r2SCAN on HSE06 geometries predicts that a pair made of interstitial H and antisite Zn on the Ga sublattice (H_i–Zn_Ga) in ZnGaInO4 (P2/m, no. 10) (Ga and Zn ordered in rows, charge +1, spin 1/2, about C1 symmetry, nucleus: In with 6 O at 2.15 to 2.24 Å, 4.66 Å from the atom with the most spin) (remark: the isotropic part lacks core polarization) has an indium-115 isotropic HFC constant of -38.7 MHz and an anisotropic ¹¹⁵In hyperfine interaction constant b (A∥ = a + 2b) of 0.53 MHz.